cubic BAs (space group F-43m), N on As's site / HSE (remark: a charge may not be stable) / (0/1−) CTL above the VBM 1.77 eV / (0/1−) CTL below the CBM 0.06 eV
Hf$_{0.5}$Zr$_{0.5}$O$_2$:Ce (Pca2₁, Ce on 6.25% of cation sites), (001)-oriented film, ε = 0% (biaxial), one Hf$_{15}$Zr$_{15}$Ce$_2$O$_{64}$ special quasirandom structure, monodomain, x1 along the long cell axis, x3 along P referenced to fluorite / LDA (remark: not checked against measurements) / elastic constant C$_{44}$ 88 GPa / elastic constant C$_{55}$ 91 GPa / elastic constant C$_{66}$ 129 GPa